DFT results

* melt-quenched amorphous InGaZnO₄ (quench rate 270 K/ps), Ga atom (neighbours O at 1.82, 1.86, 1.86 and 1.86 Å; nearest metal Zn at 2.97 Å; 4.38 Å from the defect) at an O vacancy (charge +1; the missing O was bonded to 2 In and 1 Zn; nearest metals Zn at 1.9 Å, In at 2.2 Å, In at 2.5 Å, Zn at 2.8 Å and Zn at 3.1 Å): DFT-r2SCAN (remark: not checked against measurements; a learned potential made the glass; this method's Ga and In couplings were 30 to 70% too small in two measured radicals; the isotropic part lacks core polarization; this form is never the stable one in HSE06) ⁶⁹Ga isotropic HFC constant 41.7 MHz, smallest-magnitude principal value of the ⁶⁹Ga hyperfine tensor 39.1 MHz, intermediate-magnitude principal component of the gallium-69 hyperfine interaction 39.8 MHz, principal ⁶⁹Ga hyperfine coupling constant of largest magnitude 46.1 MHz